According to HSE06 hybrid DFT, a two-dimensional structure of germanium monotelluride has an IP of 4.44 eV.
At the MACE-MPA-0 (machine-learned potential) level, GaAl5P4Sb2 [Cm] shows a shear modulus (VRH average) of 35.44 GPa, an isotropic Young's modulus in the Voigt–Reuss–Hill (VRH) scheme of 91.78 GPa, a Hill-averaged Poisson ratio of 0.295 and a Vickers hardness predicted by an empirical model of 5.351 GPa.
According to r2SCAN meta-GGA, germanium oxide(001) [Pa-3] (4.8 Å thick) (remark: doubtful: it includes the strain energy of another functional's geometry) has a surface energy of 1.38 J m-2.
According to DFT (PBEsol), neutral V<sub>Hf</sub> in monoclinic hafnium dioxide [P2<sub>1</sub>/c] (24-site supercell) has a total magnetization of the cell of 4 μ_B and a maximum spin magnetic moment on a single atom of 0.647 μ_B.
According to rev-vdW-DF2+U, neutral V<sub>Mg</sub> (site 5 of 5) in Mg<sub>5</sub>ZnO<sub>6</sub> [Cm] (36-site supercell) has a total magnetization of the cell of 2 μ_B and a maximum spin magnetic moment on a single atom of 0.180 μ_B.
According to DFT (PBE), SrCa<sub>2</sub>La [P4/mmm] (remark: doubtful: it includes the strain energy of another functional's geometry) has an energy relative to the composition-weighted average of SrCa and CaLa in their Pm-3m forms of 27.10 meV/atom.
At the DFT-LDA level, HgZnTe<sub>2</sub>(11-20) [R3m] (4.4 Å thick) shows a mean NN distance of 2.589 Å, a distance between the top and bottom atomic planes of the slab of 2.909 Å and a smallest interatomic separation of 2.532 Å.
According to PBE+D3(BJ), Ge<sub>In</sub> in beta-indium(II) selenide (1 in every 16 substituted) (remark: doubtful: the moment doesn't fit the electron count, so bands are partly filled on this k-mesh) has a theoretical energy of the lowest unoccupied state relative to the highest occupied state of 0.000 eV.
According to DFT (PBEsol), neutral V<sub>Si</sub> (8-fold site) in LaMg<sub>4</sub>Si<sub>3</sub> [P4/mmm] (32-site supercell, all Δμ = 0 relative to the elemental phases) has an E<sub>f</sub> of 1.15 eV.
At the DFT (PBE) level, MgZn<sub>4</sub>S<sub>5</sub> [R3m] shows a theoretical energy band gap of 2.15 eV.
At the r2SCAN meta-GGA level, tungsten digermanide(100) [I4/mmm] (6.6 Å thick) shows a mean NN distance of 2.620 Å, a distance between the top and bottom atomic planes of the slab of 5.133 Å and a smallest interatomic separation of 2.579 Å.
According to PET-OMAD-S (machine-learned potential), the (11-20) surface of Sn3C2Ge [P3m1] (5.7 Å film) has a surface energy of 0.61 J m-2.
At the DFT (PBE) level, cerium(IV) oxide(001) [I4<sub>1</sub>/amd] (5.9 Å thick) shows an EA of 3.52 eV. In the lab, CeO2 (Fm-3m) shows an electron affinity of 4 eV (from conduction band minimum versus vacuum).
At the DFT-LDA level, HfRhGe [P-62m] shows a density of states N(E) averaged over approximately E<sub>F</sub> ± 0.4 eV of 0.593 states/eV per atom.
According to PET-OMat-S+D3(BJ) (machine-learned potential), neutral V<sub>Mo</sub> (site 2 of 3) in MoSSe [Cm] (27-site supercell, all Δμ = 0 relative to the elemental phases) has an E<sub>f</sub> of 6.00 eV.
According to DFT (PBEsol), a neutral Sn vacancy in SnSi3 [R3m] (28-atom cell, Si-rich) has an E<sub>f</sub> of 2.81 eV.
At the PBE+D3(BJ) level, a sheet of In3GaTe2Se2 [Cm] (1 layer) shows an energy of cleavage of 0.28 J m-2.
At the PBE0@PBE level, LiSrSb(010) [Pnma] (7.1 Å thick) shows an IP of 4.04 eV.
At the PET-OMat-S (machine-learned potential) level, CSi<sub>5</sub> [C2/m] shows an average volume per atom of 16.7 A^3/atom.
At the rev-vdW-DF2 level, Sn<sub>Sb</sub> (site 1 of 2) in PtGeSb<sub>2</sub>Te<sub>5</sub> [P3m1] (12.5% Sn doping) shows a cell length a of 4.166 Å, a c-axis lattice parameter of 16.93 Å, an average distance from the dopant site to its 6 nearest neighbors of 3.146 Å and a relative variation of the volume per atom of 0.464 %.
According to DFT (PBE), a (100)-oriented slab of PdAg<sub>3</sub> (thickness ≈ 10 Å, Mg substituted for the outermost Pd) has an E<sub>vac</sub> − E<sub>F</sub> of 3.96 eV.
According to r²SCAN+D3(BJ)-ATM, GaAl<sub>7</sub>(11-20) [R-3m] (6.9 Å thick) (remark: doubtful: it includes the strain energy of another functional's geometry) has a surface energy of 1.15 J m-2.
According to rVV10, a sheet of SnGeBi4Te8 [C2/m] (2 layers) has an energy of cleavage of 0.42 J m-2.
At the r2SCAN meta-GGA level, Nb<sub>2</sub>CN(100) [Imm2] (6.0 Å thick) shows a mean NN distance of 2.107 Å, a distance between the top and bottom atomic planes of the slab of 4.263 Å and a smallest interatomic separation of 2.015 Å.
According to DFT (PBE), ScNbSi<sub>2</sub>(010) [Pmc2<sub>1</sub>] (5.2 Å thick) has an E<sub>vac</sub> − E<sub>F</sub> of 3.96 eV.
According to PET-OMAD-S (machine-learned potential), BaSbCl [Cc] (remark: without LO-TO splitting) has a top zone-centre optical mode of 141 cm-1.
At the r2SCAN meta-GGA level, Hg<sub>Al</sub> in In<sub>2</sub>GaAlP<sub>4</sub> [P3m1] (1 in every 4 substituted) (remark: doubtful: it includes the strain energy of another functional's geometry) shows a ΔE<sub>sub</sub> of 2.42 eV.
According to PBE+D3(BJ), a neutral Se vacancy in Zr2S3Se [P3m1] (24-atom cell) (remark: doubtful: the moment doesn't fit the electron count, so bands are partly filled on this k-mesh) has a theoretical widest band gap in the vicinity of the Fermi level of 0.471 eV and a theoretical energy of the lowest unoccupied state relative to the highest occupied state of 0.000 eV.
According to DFT (PBEsol), PbSn<sub>4</sub>Se<sub>5</sub> [I4/mmm] has a cell length a of 4.221 Å, a c-axis lattice parameter of 29.92 Å, a calculated density of 6.708 g/cc, a mean NN distance of 2.965 Å and a smallest interatomic separation of 2.951 Å.
At the PET-OMat-S (machine-learned potential) level, tetragonal scheelite bismuth orthovanadate(001) (8.7 Å thick) shows a surface energy of 0.37 J m-2.
At the PBEsol+SOC level, Hf<sub>2</sub>Ti<sub>3</sub>MoN<sub>6</sub> [Cm] (remark: doubtful: it includes the strain energy of another functional's geometry) shows an E<sub>form</sub> of -1.64 eV atom⁻¹.
According to WC, LN(001) [C2/c] (9.8 Å thick) has an IP of 5.94 eV.